First-principles data

Compound & Symmetry & Theory & Bulk modulus [GPa] \\
\hline
Sc$_{2}$GeTe$_{4}$ & No. 166 & r2SCAN+rVV10 & 34 \\